formula & system & method & Rh-C internuclear distance for the bond broken in going from reactants to products [angstrom] & MBO(Rh–C) for the bond broken during the reaction & Al-C internuclear distance for the bond broken in going from reactants to products [angstrom] & MBO(Al–C) for the bond broken during the reaction & separation of the rhodium and carbon atoms between which the reaction forms a bond [angstrom] & MBO(Rh–C) for the bond formed during the reaction \\
\hline
reactant complex of the gas-phase ligand exchange Rh(MeCp)(chd) + Al(CH3)3 → Rh(CH3)(chd) + Al(MeCp)(CH3)2 & singlet; chd: 1,3-cyclohexadiene & ωB97X-D3(BJ) & 2.20 & 1.91 & 1.98 & 1.07 & 3.81 & 0.00 \\